Calculated properties

[LDA] SrAuBi intermetallic [F-43m, no. 216]: near-Fermi-level density of states (DOS, window half-width ≈ 0.4 eV) = 0.144 states/eV per atom
[DD-RSH-CAM] Cd3SnTe4 [I-42m]: calculated energy band gap = 1.35 eV